Computed values

Calculations on Pd on Ga's site in zinc-blende GaAs [F-43m] (charge -1, spin 1, about C3v symmetry, nucleus: As with 4 Ga at 2.44 to 2.45 Å, 6.25 Å from the atom with the most spin, mean of 3 alike) with r2SCAN on HSE06 geometries (remark: the ground state is unsure; sensitive to the k-mesh; the isotropic part lacks core polarization; in a test radical the isotropic part was over 25% off the all-electron value) yield an A_iso(⁷⁵As) of 10.5 MHz and a ⁷⁵As anisotropic HFCC (A∥ − A_iso)/2 of 2.73 MHz.